Calculated properties

compound	method	remark	refractive index at 633 nm
amorphous tin zinc oxide (Sn0.78Zn0.22O1.78)	r2SCAN with HSE06's shift	a learned potential made the glass	2.064